First-principles data

r2SCAN+rVV10 run on shorted wurtzite-Al0.67Sc0.33N (0001) capacitor with Pt(111) as the lower and Pd(111) as the upper electrode, 8 cation planes thick, ordered alloy with zigzag chains of the rarer cation, fcc Pt and fcc Pd strained to fit the film, abrupt single-domain model, polarized away from the top interface, planes counted from the interface that the polarization points away from (remark: not checked against measurements) finished: density of states at the Fermi level in cation plane 7 = 0.0099 per eV per cation, density of states at the Fermi level in cation plane 8 = 0.018 per eV per cation